* amorphous InGaZnO4 (cooled at 270 K/ps), Zn atom (bonded to 4 O; to 5 O without the defect; 1.73 Å from the defect) at an O vacancy holding one H (charge -1; as H on metal; the missing O was bonded to 2 In and 1 Ga; nearest metals Zn at 1.7 Å, In at 2.0 Å, In at 2.5 Å, Zn at 3.0 Å and Ga at 3.5 Å): HSE06 on r2SCAN geometries (remark: such values missed their lab check; a learned potential made the glass; it may ionize in a larger cell; metals trap two of the electrons, and in HSE06 such forms are almost never as stable as charge +1) nuclear quadrupole coupling constant C_Q of ⁶⁷Zn -21.5 MHz
* amorphous oxide with a metal composition of In:Ga:Zn = 1:3:6, Zn atom (bonded to 4 O; to 3 O without the defect; 3.42 Å from the defect) at an O vacancy (charge +2; the missing O was bonded to 1 Ga and 3 Zn; nearest metals Ga at 2.1 Å, Zn at 2.4 Å, Zn at 2.4 Å, Zn at 2.6 Å and Zn at 2.9 Å): HSE06 on r2SCAN geometries (remark: such values missed their lab check; a learned potential made the glass; includes a lasting rearrangement of the glass) nuclear quadrupole coupling constant C_Q of ⁶⁷Zn 34.6 MHz
* non-crystalline In-Zn oxide of metal composition In:Zn = 1:3, Zn atom (bonded to 4 O at 1.90 to 2.10 Å), quenched sample no. 3, free of defects: r2SCAN with semicore states (remark: such values missed their lab check; a learned potential made the glass; the sign means little, as η is near 1) nuclear quadrupole coupling constant C_Q of ⁶⁷Zn -19.9 MHz
* amorphous oxide with a metal composition of In:Ga:Zn = 5:1:6, Zn atom (bonded to 4 O; 3.39 Å from the defect) at an O vacancy holding one H (charge -1; as H on metal; the missing O was bonded to 4 In; nearest metals In at 1.7 Å, In at 2.2 Å, In at 2.3 Å, In at 2.6 Å and In at 3.7 Å): HSE06 on r2SCAN geometries (remark: such values missed their lab check; a learned potential made the glass; it may ionize in a larger cell; metals trap two of the electrons, and in HSE06 such forms are almost never as stable as charge +1) nuclear quadrupole coupling constant C_Q of ⁶⁷Zn 14.0 MHz
* amorphous In-Ga-Zn oxide (In:Ga:Zn = 2:1:2), Zn atom (bonded to 4 O at 1.89 to 2.13 Å), defect-free, quenched sample 1: LAK on r2SCAN geometries (remark: such values missed their lab check; a learned potential made the glass) nuclear quadrupole coupling constant C_Q of ⁶⁷Zn 28.7 MHz
* amorphous Ga-Zn oxide (Ga:Zn = 5:1), Zn atom (bonded to 4 O at 1.90 to 1.98 Å), defect-free, quenched sample 1: LAK on r2SCAN geometries (remark: such values missed their lab check; a learned potential made the glass) nuclear quadrupole coupling constant C_Q of ⁶⁷Zn -13.1 MHz
* non-crystalline Ga-Zn oxide of metal composition Ga:Zn = 1:5, Zn atom (neighbours O at 1.96, 1.97, 1.99 and 2.03 Å; nearest metal Zn at 2.63 Å; 2.59 Å from the defect) at interstitial H (charge +1; as a hydroxyl; nearest metals Zn at 2.4 Å, Zn at 2.6 Å, Zn at 2.6 Å, Zn at 2.6 Å and Zn at 2.7 Å): LAK on r2SCAN geometries (remark: such values missed their lab check; a learned potential made the glass) nuclear quadrupole coupling constant C_Q of ⁶⁷Zn 14.5 MHz, electric field gradient asymmetry parameter 0.14
* non-crystalline Ga-Zn oxide of metal composition Ga:Zn = 1:2, Zn atom (bonded to 4 O; 3.33 Å from the defect) at an O vacancy holding one H (charge -1; as H on metal; the missing O was bonded to 1 Ga and 3 Zn; nearest metals Zn at 1.5 Å, Zn at 1.6 Å, Zn at 1.8 Å, Zn at 2.0 Å and Zn at 3.3 Å): r²SCAN (remark: such values missed their lab check; a learned potential made the glass; metals trap two of the electrons, and in HSE06 such forms are almost never as stable as charge +1) nuclear quadrupole coupling constant C_Q of ⁶⁷Zn 12.3 MHz, electric field gradient asymmetry parameter 0.69
* amorphous oxide with a metal composition of In:Ga:Zn = 2:1:1, Zn atom (bonded to 4 O at 1.89 to 2.04 Å) (the higher in coupling of 2 such), quenched sample no. 7, free of defects: r²SCAN (remark: such values missed their lab check; a learned potential made the glass; the sign means little, as η is near 1) nuclear quadrupole coupling constant C_Q of ⁶⁷Zn -15.3 MHz, electric field gradient asymmetry parameter 0.96
* non-crystalline In-Zn oxide of metal composition In:Zn = 1:1, Zn atom (bonded to 4 O; 2.49 Å from the defect) at interstitial H (charge +1; as a hydroxyl; nearest metals Zn at 2.5 Å, Zn at 2.5 Å, In at 2.8 Å, In at 2.9 Å and In at 3.1 Å): LAK on r2SCAN geometries (remark: such values missed their lab check; a learned potential made the glass) nuclear quadrupole coupling constant C_Q of ⁶⁷Zn 20.7 MHz
* amorphous oxide with a metal composition of In:Ga:Zn = 5:1:3, Zn atom (bonded to 4 O at 1.93 to 2.03 Å), quenched sample no. 4, free of defects: r2SCAN with semicore states (remark: such values missed their lab check; a learned potential made the glass) nuclear quadrupole coupling constant C_Q of ⁶⁷Zn 21.7 MHz
* non-crystalline In-Zn oxide of metal composition In:Zn = 2:1, Zn atom (bonded to 5 O at 1.92 to 2.11 Å), quenched sample no. 1, free of defects: LAK on r2SCAN geometries (remark: such values missed their lab check; a learned potential made the glass) nuclear quadrupole coupling constant C_Q of ⁶⁷Zn -5.5 MHz
* amorphous oxide with a metal composition of In:Ga:Zn = 1:3:2, Zn atom (bonded to 5 O; to 3 O without the defect; 2.40 Å from the defect) at an O vacancy (charge +2; the missing O was bonded to 1 In, 1 Ga and 1 Zn; nearest metals Zn at 2.4 Å, In at 2.5 Å, Ga at 2.8 Å, Zn at 3.1 Å and Zn at 3.3 Å): r²SCAN (remark: such values missed their lab check; a learned potential made the glass) nuclear quadrupole coupling constant C_Q of ⁶⁷Zn 21.6 MHz, electric field gradient asymmetry parameter 0.32
* amorphous oxide with a metal composition of In:Ga:Zn = 3:1:2, Zn atom (bonded to 4 O; 3.30 Å from the defect) at interstitial H (charge -1; as H on metal; nearest metals Ga at 1.6 Å, Zn at 2.1 Å, In at 3.1 Å, Zn at 3.2 Å and In at 3.3 Å): r²SCAN (remark: such values missed their lab check; a learned potential made the glass; usually not the lowest form at this charge; includes a lasting rearrangement of the glass) nuclear quadrupole coupling constant C_Q of ⁶⁷Zn -7.3 MHz, electric field gradient asymmetry parameter 0.89
* amorphous oxide with a metal composition of In:Ga:Zn = 1:1:2, Zn atom (bonded to 4 O at 1.89 to 2.22 Å), quenched sample no. 5, free of defects: r²SCAN (remark: such values missed their lab check; a learned potential made the glass; the sign means little, as η is near 1) nuclear quadrupole coupling constant C_Q of ⁶⁷Zn -29.4 MHz, electric field gradient asymmetry parameter 0.95
* amorphous oxide with a metal composition of In:Ga:Zn = 4:2:3, Zn atom (bonded to 4 O; 3.53 Å from the defect) at an O vacancy holding two H (charge +2; as one H on metal and a hydroxyl; the missing O was bonded to 3 In and 1 Zn; nearest metals In at 2.0 Å, Zn at 2.1 Å, In at 2.3 Å, In at 2.7 Å and Ga at 3.1 Å): r²SCAN (remark: such values missed their lab check; a learned potential made the glass) nuclear quadrupole coupling constant C_Q of ⁶⁷Zn 16.3 MHz, electric field gradient asymmetry parameter 0.51
* amorphous oxide with a metal composition of In:Ga:Zn = 1:1:4, Zn atom (bonded to 4 O; 2.28 Å from the defect) at an O vacancy holding two H (charge +2; as one H on metal and a hydroxyl; the missing O was bonded to 4 Zn; nearest metals Zn at 2.0 Å, Zn at 2.3 Å, Zn at 2.3 Å, Zn at 2.3 Å and Zn at 3.5 Å): HSE06 on r2SCAN geometries (remark: such values missed their lab check; a learned potential made the glass) nuclear quadrupole coupling constant C_Q of ⁶⁷Zn 37.8 MHz
* non-crystalline In-Zn oxide of metal composition In:Zn = 1:2, Zn atom (bonded to 4 O; 3.82 Å from the defect) at interstitial H (charge -1; as a hydroxyl; nearest metals Zn at 2.3 Å, Zn at 2.4 Å, Zn at 2.5 Å, In at 2.8 Å and Zn at 3.0 Å): LAK on r2SCAN geometries (remark: such values missed their lab check; a learned potential made the glass; metals trap two of the electrons, and in HSE06 such forms are almost never as stable as charge +1) nuclear quadrupole coupling constant C_Q of ⁶⁷Zn -11.4 MHz